Task: estimate the HISS result for the (100) Cd5SSe4 surface (I-4) (14.3 Å film).
Answer: electron affinity 4.73 eV

Q: What does LDA give for the (110) BeCdSe2 surface (I-42d) (6.0 Å film)?
A: The electron affinity is 4.00 eV.

Q: What does r²SCAN give for the (001) GeO2 surface (C2/m) (10.6 Å film)?
A: The electron affinity is 5.37 eV.

Q: What does HSE06 give for the (10-10) Li3LaAs2 surface (P-3m1) (11.2 Å film)?
A: The electron affinity is 3.44 eV.

Task: estimate the HSE06 result for the (001) RaAg2SiSe4 surface (I222) (12.5 Å film).
Answer: electron affinity 3.34 eV

Task: estimate the HISS+SOC result for a Se-for-Te substitution in a sheet of WTe2 (7.14% Se) (remark: doubtful).
Answer: electron affinity 3.59 eV

Task: estimate the r²SCAN+D3(BJ) result for a sheet of MgSn4ZnO6 (Cm) (1 layer) (remark: doubtful).
Answer: electron affinity 2.59 eV

Task: estimate the HSEsol result for the (010) HgZn2Te3 surface (Cc) (6.6 Å film).
Answer: electron affinity 3.58 eV